DFT results

missing O atom with S added, near the boundary of amorphous HfO₂ on amorphous InGa₃Zn₂O₈ (0.7 Å into the a-InGa₃Zn₂O₈ from interface 1) was studied in HISS (remark: one site in one model; a metastable level in HSE06; includes a wider rearrangement of the stack; the same calculation in HSE06 missed its lab check), where its ε(+5/+4) − E_VBM, a-InGa₃Zn₂O₈ equals 2.37 eV.

Within HISS, C substituting for O near the a-Al₂O₃/a-InGa₃Zn₂O₈ interface (1.0 Å into the a-InGa₃Zn₂O₈ from interface 1) (remark: one site in one model; a metastable level in HSE06; the glass itself may hold the carrier; a nearby site is lower; a lower state of another sort isn't counted; includes a wider rearrangement of the stack; an unsure charge correction; the same calculation in HSE06 missed its lab check) is found to have an ε(+4/+3) − E_VBM, a-InGa₃Zn₂O₈ of 3.22 eV.